4H-SiC (P63mc) with Mn on 1.56% of the Si sites (7.6×10²⁰ cm⁻³), periodic array of neutral dopants, site beside 4 C (quasi-cubic), at the undoped r2SCAN lattice, site symmetry 3m, no spin-orbit coupling by LAK on r²SCAN geometries (remark: not checked against measurements; another form is close in energy, and other methods may prefer it; one dopant per cell can't show mixed charge states) → number of itinerant carriers in the host bands per dopant 0.00
titanium-doped Zn2SnO4 (P4122) with Ti substituting on 6.25% of Sn sites (7.7×10²⁰ cm⁻³), periodic dopants in the neutral charge state, lattice vectors of the r2SCAN-relaxed undoped host, spin-orbit effects omitted by LAK on r²SCAN geometries (remark: not checked against measurements) → number of itinerant carriers in the host bands per dopant 0.00